DFT results

## β-CSi, vacancy–H complex (V_C–H_i), 3C polytype, charge +1, Cs but nearly C2v symmetry
HSE06 at r2SCAN's lattice results
bond length H-Si (the shortest at the defect, 90-site cell, one k-point): 1.625 Å